Simulation summary

Q: What does LAK on r2SCAN geometries give for an O vacancy holding two H (charge +1; as two H on metals; the missing O was bonded to 2 In, 1 Ga and 1 Zn; nearest metals In at 2.1 Å, Zn at 2.2 Å, Ga at 2.3 Å, In at 2.7 Å and Zn at 3.1 Å) in a-InGaZnO₄ (remark: not checked against measurements; a learned potential made the glass; the structure isn't a minimum in HSE06; this form is never the stable one in HSE06)?
A: The root-mean-square width of the entire electron spin resonance spectrum arising from indium, gallium and hydrogen hyperfine interactions is 22.0 mT, the rms width of the whole ESR spectrum from In, Ga and H hyperfine coupling with the dominant nucleus omitted is 15.9 mT and the spin-density participation ratio normalised to a cell of about 170 atoms is 0.039.